{"formula": "R-3m thorium(IV) nitride (0001) deposited on Fd-3m silicon(111)", "xc": "r²SCAN+rVV10 with HSE06 band edges", "valence offset (film less substrate) [eV]": -0.452, "conduction offset (film less substrate) [eV]": 0.667}
{"formula": "Fm-3m vanadium nitride (100) on a Fm-3m cesium hexachloroplumbate(IV) (100) substrate", "xc": "r²SCAN+rVV10", "remark": "this method failed a lab check: work of separation", "work of separation [J/m²]": 0.379}
{"formula": "platinum(001) on scheelite-structured barium tungstate (001)", "xc": "r²SCAN+rVV10 with HSE06 band edges", "electron barrier [eV]": 2.67}
{"formula": "R-3m RbErO2(10-14) deposited on Fm-3m germanium telluride (110)", "xc": "r²SCAN+rVV10 with HSE06 band edges", "remark": "4f levels left out", "valence offset (film less substrate) [eV]": -2.45, "conduction offset (film less substrate) [eV]": 2.36}
{"formula": "In0.3125Al0.125Ga0.5625As/In0.4375Al0.5Ga0.0625As on a (001) In0.375Al0.625As substrate", "xc": "HSE06 + SOC", "electron barrier from the first layer into the second [eV]": 0.299, "hole barrier from the first layer into the second [eV]": 0.225, "calculated first layer's gap [eV]": 0.946, "calculated second layer's gap [eV]": 1.47}
{"formula": "1L-molybdenum diselenide/1L-hafnium disulfide", "xc": "HSE06 with r²SCAN's spin-orbit shift", "calculated lower sheet's gap [eV]": 2.01, "calculated upper sheet's gap [eV]": 1.79}
{"formula": "P4/nmm lanthanum oxyfluoride (100) deposited on P3121 barium zincate (01-12)", "xc": "r²SCAN+rVV10 with HSE06 band edges", "valence offset (film less substrate) [eV]": -0.610, "conduction offset (film less substrate) [eV]": 1.80}
{"formula": "niobium(110) on alumina(100) (β-gallia type)", "xc": "r²SCAN+rVV10", "remark": "this method failed a lab check: a work of adhesion's change between two substrates", "work of separation [J/m²]": 0.840, "work of adhesion (at most twice the metal's surface energy) [J/m²]": 0.842, "contact angle [degrees]": 131}
{"formula": "Pnma distrontium germanide (100) deposited on Fm-3m potassium bromide (110)", "xc": "r²SCAN+rVV10 with HSE06 band edges", "valence offset (film less substrate) [eV]": 4.21, "conduction offset (film less substrate) [eV]": -0.526}
{"formula": "Ia-3 scandium oxide (110) on a P42/nmc hafnium oxide (100) substrate", "xc": "r²SCAN+rVV10", "work of separation [J/m²]": 3.11, "shortest distance across [Å]": 2.03, "interface dipole [eV]": -0.610}
{"formula": "amorphous alumina with a Lu3Ti metal gate", "xc": "r²SCAN", "remark": "a learned potential made the glass", "work function of the parted electrode [eV]": 2.97, "unrelaxed work of separation [J/m²]": 4.10}
{"formula": "Cmcm FeAl6(100) on Fd-3m C(110)", "xc": "r²SCAN+rVV10 with HSE06 band edges", "remark": "this method failed a lab check: a barrier's change between two metals on one substrate", "electron barrier [eV]": 4.22, "hole barrier [eV]": 1.08}
{"formula": "Fm-3m silver(111) deposited on C2/c niobium pentoxide (100)", "xc": "r²SCAN+rVV10 with HSE06 band edges", "remark": "this method failed a lab check: a barrier's change between two metals on one substrate", "electron barrier [eV]": 0.176, "hole barrier [eV]": 3.93}
{"formula": "P63/mmc boron nitride (0001) deposited on R-3m cesium oxide (0001)", "xc": "r²SCAN+rVV10 with HSE06 band edges", "valence offset (film less substrate) [eV]": -3.84, "conduction offset (film less substrate) [eV]": -0.595}
{"formula": "gallium arsenide/zinc selenide on a (110) AlAs substrate", "measured": "the interface of GaAs with ZnSe: valence band offset 0.96 eV (in size)", "xc": "HSE06 + SOC", "hole barrier from the first layer into the second [eV]": 0.955, "calculated first layer's gap [eV]": 1.27, "calculated second layer's gap [eV]": 2.30}
{"formula": "P63/mmc manganese antimonide (10-10) on a P63/mmc zirconium(10-11) substrate", "xc": "r²SCAN+rVV10", "work of separation [J/m²]": 2.53, "shortest distance across [Å]": 2.79, "contact potential [eV]": 0.824}